Calculated properties

Formula  Case  Theory  Remark  Shortest N-Ga bond length between adsorbate and surface [angstrom]  Largest Δd(C-N) on adsorption [angstrom]  Largest Δr(C–C) upon adsorption [angstrom]
pyridine adsorbed on GaN(0001), with three F for every four top Ga atoms  adsorbed as the whole molecule, 0.95 per square nanometre  r²SCAN+rVV10  the slab has an unscreened polarization field; a bond of the surface opens  2.00  0.014  -0.013